Simulation summary

compound  method  shortest bond from adsorbate C to surface Ru [Å]  longest C-C bond length within the adsorbate [Å]
cyclo[C(CHCH3)CHCHCHCHCH] adsorbed on Ru(10-11)  rev-vdW-DF2  2.15  1.51